{"compound": "diamond (carbon)", "system": "Al on a lattice site, charge-state-specific ground-state geometry", "method": "HSE06 hybrid DFT", "change in defect formation energy at -1.5% volumetric strain under hydrostatic deformation, charge state 0 [meV]": 447, "change in defect formation energy at +1.5% volumetric strain under hydrostatic deformation, charge state 0 [meV]": -438, "ΔE_f at -2% biaxial strain in the (001) plane, lowest-energy defect orientation, q = 0 [meV]": 973, "ΔE_f at +2% biaxial strain in the (001) plane, lowest-energy defect orientation, q = 0 [meV]": -1081, "change in defect formation energy at -1% strain under uniaxial stress along [110] for charge state 0, most favorable orientation [meV]": 211, "change in defect formation energy at +1% strain under uniaxial stress along [110] for charge state 0, most favorable orientation [meV]": -286}
{"compound": "diamond cubic silicon", "system": "N–O complex (N(Si)–O(i)), charge-state-specific ground-state geometry", "method": "HSE06 hybrid DFT", "E_f(strained) − E_f(unstrained) for q = -1 at E_F = E_VBM, hydrostatic ΔV/V_0 = -1.5% [meV]": -98, "E_f(strained) − E_f(unstrained) for q = -1 at E_F = E_VBM, hydrostatic ΔV/V_0 = +1.5% [meV]": 89, "ΔE_form (-1% strain, uniaxial stress ∥ [110], q = -1, E_F at VBM, most stable orientation) [meV]": -240, "ΔE_form (+1% strain, uniaxial stress ∥ [110], q = -1, E_F at VBM, most stable orientation) [meV]": -139}
{"compound": "monoclinic HfO2", "space_group": "P21/c", "system": "Sn on Hf's site, in its lowest form at each charge", "method": "HSE06 hybrid DFT", "remark": "not checked against measurements", "E_f(strained) − E_f(unstrained) for q = -2 at E_F = E_VBM, hydrostatic ΔV/V_0 = -1.5% [meV]": 306, "E_f(strained) − E_f(unstrained) for q = -2 at E_F = E_VBM, hydrostatic ΔV/V_0 = +1.5% [meV]": -286, "change in defect formation energy at +2% biaxial strain in the (001) plane for charge state -2, with the Fermi level at the VBM [meV]": -574, "change in defect formation energy at -1% strain under uniaxial stress along [100], charge state -2, Fermi level at the VBM [meV]": 163, "change in defect formation energy at +1% strain under uniaxial stress along [100], charge state -2, Fermi level at the VBM [meV]": -168}
{"compound": "hexagonal lanthanum(III) oxide", "space_group": "P-3m1, trigonal", "system": "Ni substituting for La, charge-state-specific ground-state geometry", "method": "HSE06 hybrid DFT", "remark": "the supercell may bias an open shell's anisotropy; not checked against measurements", "change in defect formation energy at -1.5% volumetric strain under hydrostatic deformation, charge state 0 [meV]": -38, "change in defect formation energy at +1.5% volumetric strain under hydrostatic deformation, charge state 0 [meV]": 17, "E_form(ε_biax = -2%) − E_form(ε_biax = 0), (001) plane, q = 0 [meV]": -422, "E_form(ε_biax = +2%) − E_form(ε_biax = 0), (001) plane, q = 0 [meV]": 269, "change in defect formation energy at -1% strain under uniaxial stress along [100] for charge state 0, most favorable orientation [meV]": -35, "change in defect formation energy at +1% strain under uniaxial stress along [100] for charge state 0, most favorable orientation [meV]": 24}
{"compound": "monoclinic ZrO2", "space_group": "P21/c", "system": "Au on Zr's site, in its lowest form at each charge", "method": "HSE06 hybrid DFT", "remark": "not checked against measurements", "E_f(strained) − E_f(unstrained) for q = -1 at E_F = E_VBM, hydrostatic ΔV/V_0 = -1.5% [meV]": 71, "E_f(strained) − E_f(unstrained) for q = -1 at E_F = E_VBM, hydrostatic ΔV/V_0 = +1.5% [meV]": -84, "change in defect formation energy at -2% biaxial strain in the (001) plane for charge state -1, with the Fermi level at the VBM [meV]": 397, "change in defect formation energy at +2% biaxial strain in the (001) plane for charge state -1, with the Fermi level at the VBM [meV]": -283, "change in defect formation energy at -1% strain under uniaxial stress along [100], charge state -1, Fermi level at the VBM [meV]": 17, "change in defect formation energy at +1% strain under uniaxial stress along [100], charge state -1, Fermi level at the VBM [meV]": -29}
{"compound": "ordered Hf0.5Zr0.5O2", "space_group": "Pc, monoclinic", "system": "F–H complex (F(O)–H(i)), ordered alloy, lowest-energy configuration for each charge state", "method": "HSE06 hybrid DFT", "remark": "not checked against measurements", "change in defect formation energy at -1.5% volumetric strain under hydrostatic deformation, charge state 0 [meV]": 54, "change in defect formation energy at +1.5% volumetric strain under hydrostatic deformation, charge state 0 [meV]": -54, "E_form(ε_biax = +2%) − E_form(ε_biax = 0), (001) plane, q = 0 [meV]": -40, "change in defect formation energy at -1% strain under uniaxial stress along [100], charge state 0 [meV]": -11, "change in defect formation energy at +1% strain under uniaxial stress along [100], charge state 0 [meV]": 9}
{"compound": "rutile stannic oxide", "system": "In substituting for Sn, charge-state-specific ground-state geometry", "method": "HSE06 hybrid DFT", "remark": "the supercell may bias an open shell's anisotropy; not checked against measurements", "change in defect formation energy at -1.5% volumetric strain under hydrostatic deformation, charge state 0 [meV]": 110, "change in defect formation energy at +1.5% volumetric strain under hydrostatic deformation, charge state 0 [meV]": -109, "E_form(ε_biax = -2%) − E_form(ε_biax = 0), (001) plane, q = 0 [meV]": 171, "E_form(ε_biax = +2%) − E_form(ε_biax = 0), (001) plane, q = 0 [meV]": -165, "change in defect formation energy at -1% strain under uniaxial stress along [100], charge state 0 [meV]": 15, "change in defect formation energy at +1% strain under uniaxial stress along [100], charge state 0 [meV]": -19}
{"compound": "wurtzite beryllia", "space_group": "P6_3mc, hexagonal", "system": "beryllium–oxygen divacancy (V(Be)–V(O)), charge-state-specific ground-state geometry", "method": "HSE06 hybrid DFT", "remark": "not checked against measurements", "change in defect formation energy at -1.5% volumetric strain under hydrostatic deformation, charge state 0 [meV]": 106, "change in defect formation energy at +1.5% volumetric strain under hydrostatic deformation, charge state 0 [meV]": -115, "E_form(ε_biax = -2%) − E_form(ε_biax = 0), (001) plane, q = 0 [meV]": 190, "E_form(ε_biax = +2%) − E_form(ε_biax = 0), (001) plane, q = 0 [meV]": -306, "change in defect formation energy at -1% strain under uniaxial stress along [100] for charge state 0, most favorable orientation [meV]": 29, "change in defect formation energy at +1% strain under uniaxial stress along [100] for charge state 0, most favorable orientation [meV]": -77}
{"compound": "rock-salt magnesia", "system": "Mn substituting for Mg, charge-state-specific ground-state geometry", "method": "HSE06 hybrid DFT", "remark": "the supercell may bias an open shell's anisotropy; not checked against measurements", "change in defect formation energy at -1.5% volumetric strain under hydrostatic deformation, charge state 0 [meV]": 59, "change in defect formation energy at +1.5% volumetric strain under hydrostatic deformation, charge state 0 [meV]": -56, "ΔE_f at -2% biaxial strain in the (001) plane, lowest-energy defect orientation, q = 0 [meV]": 114, "ΔE_f at +2% biaxial strain in the (001) plane, lowest-energy defect orientation, q = 0 [meV]": -96, "change in defect formation energy at -1% strain under uniaxial stress along [110] for charge state 0, most favorable orientation [meV]": 25, "change in defect formation energy at +1% strain under uniaxial stress along [110] for charge state 0, most favorable orientation [meV]": -25}
{"compound": "tetragonal molybdenum disilicide", "system": "Sc substituting for Mo", "method": "DFT (PBEsol)", "remark": "not checked against measurements", "hydrostatic strain-induced shift in formation energy at ΔV/V = -1.5% [meV]": 126, "hydrostatic strain-induced shift in formation energy at ΔV/V = +1.5% [meV]": -129, "ΔE_f at -2% biaxial strain in the (001) plane [meV]": 113, "ΔE_f at +2% biaxial strain in the (001) plane [meV]": -200, "change in defect formation energy at -1% strain under uniaxial stress along [100] [meV]": 12, "change in defect formation energy at +1% strain under uniaxial stress along [100] [meV]": -44}
{"compound": "β-silicon nitride", "system": "Si–H complex (Si(N)–H(i)), charge-state-specific ground-state geometry", "method": "HSE06 hybrid DFT", "remark": "the pair may not be bound; not checked against measurements", "E_f(strained) − E_f(unstrained) for q = -2 at E_F = E_VBM, hydrostatic ΔV/V_0 = -1.5% [meV]": 280, "E_f(strained) − E_f(unstrained) for q = -2 at E_F = E_VBM, hydrostatic ΔV/V_0 = +1.5% [meV]": -298, "change in defect formation energy at -2% biaxial strain in the (001) plane for charge state -2, with the Fermi level at the VBM [meV]": 293, "change in defect formation energy at +2% biaxial strain in the (001) plane for charge state -2, with the Fermi level at the VBM [meV]": -429, "ΔE_form (-1% strain, uniaxial stress ∥ [100], q = -2, E_F at VBM, most stable orientation) [meV]": -158, "ΔE_form (+1% strain, uniaxial stress ∥ [100], q = -2, E_F at VBM, most stable orientation) [meV]": -219}
{"compound": "sinoite (disilicon dinitride oxide)", "system": "Al substituting for Si, charge-state-specific ground-state geometry", "method": "HSE06 hybrid DFT", "remark": "the supercell may bias an open shell's anisotropy; not checked against measurements", "change in defect formation energy at -1.5% volumetric strain under hydrostatic deformation, charge state 0 [meV]": 82, "change in defect formation energy at +1.5% volumetric strain under hydrostatic deformation, charge state 0 [meV]": -91, "E_form(ε_biax = -2%) − E_form(ε_biax = 0), (001) plane, q = 0 [meV]": 135, "E_form(ε_biax = +2%) − E_form(ε_biax = 0), (001) plane, q = 0 [meV]": -222, "change in defect formation energy at -1% strain under uniaxial stress along [100], charge state 0 [meV]": 42, "change in defect formation energy at +1% strain under uniaxial stress along [100], charge state 0 [meV]": -51}
{"compound": "CsCl-type ruthenium aluminide", "system": "Sb substituting for Al", "method": "DFT (PBEsol)", "remark": "not checked against measurements", "hydrostatic strain-induced shift in formation energy at ΔV/V = -1.5% [meV]": 127, "hydrostatic strain-induced shift in formation energy at ΔV/V = +1.5% [meV]": -120, "ΔE_f at -2% biaxial strain in the (001) plane [meV]": 207, "ΔE_f at +2% biaxial strain in the (001) plane [meV]": -140, "change in defect formation energy at -1% strain under uniaxial stress along [100] [meV]": 33, "change in defect formation energy at +1% strain under uniaxial stress along [100] [meV]": -26}
{"compound": "monoclinic gallia", "system": "Br substituting for O, charge-state-specific ground-state geometry", "method": "HSE06 hybrid DFT", "remark": "not checked against measurements", "E_f(strained) − E_f(unstrained) for q = +1 at E_F = E_VBM, hydrostatic ΔV/V_0 = -1.5% [meV]": 228, "E_f(strained) − E_f(unstrained) for q = +1 at E_F = E_VBM, hydrostatic ΔV/V_0 = +1.5% [meV]": -223, "change in defect formation energy at -2% biaxial strain in the (001) plane for charge state +1, with the Fermi level at the VBM [meV]": 307, "change in defect formation energy at +2% biaxial strain in the (001) plane for charge state +1, with the Fermi level at the VBM [meV]": -178, "change in defect formation energy at -1% strain under uniaxial stress along [100], charge state +1, Fermi level at the VBM [meV]": 20, "change in defect formation energy at +1% strain under uniaxial stress along [100], charge state +1, Fermi level at the VBM [meV]": -18}
{"compound": "Au", "space_group": "Fm-3m", "system": "Pd on Au's site", "method": "DFT (PBEsol)", "remark": "this method missed its lab check", "hydrostatic strain-induced shift in formation energy at ΔV/V = -1.5% [meV]": -46, "hydrostatic strain-induced shift in formation energy at ΔV/V = +1.5% [meV]": 43, "ΔE_f at -2% biaxial strain in the (111) plane [meV]": -33, "ΔE_f at +2% biaxial strain in the (111) plane [meV]": 46, "change in defect formation energy at -1% strain under uniaxial stress along [100] [meV]": 0, "change in defect formation energy at +1% strain under uniaxial stress along [100] [meV]": 3}
{"compound": "wurtzite AlN", "space_group": "P63mc", "system": "C on N's site next to Si on Al's site, in its lowest form at each charge", "method": "HSE06 hybrid DFT", "remark": "the pair may not be bound; not checked against measurements", "E_f(strained) − E_f(unstrained) for q = +2 at E_F = E_VBM, hydrostatic ΔV/V_0 = -1.5% [meV]": 43, "E_f(strained) − E_f(unstrained) for q = +2 at E_F = E_VBM, hydrostatic ΔV/V_0 = +1.5% [meV]": -43, "change in defect formation energy at -2% biaxial strain in the (001) plane for charge state +2, with the Fermi level at the VBM [meV]": -205, "ΔE_form (-1% strain, uniaxial stress ∥ [100], q = +2, E_F at VBM, most stable orientation) [meV]": -93, "ΔE_form (+1% strain, uniaxial stress ∥ [100], q = +2, E_F at VBM, most stable orientation) [meV]": 18}